Simulation summary

LaSnBi (Cmcm) by r2SCAN meta-GGA → mass per unit volume 8.17 g/cm^3, energy relative to competing phases 38 meV atom⁻¹, cohesive energy 3.99 eV per atom, N(EF) 0.34 per eV per atom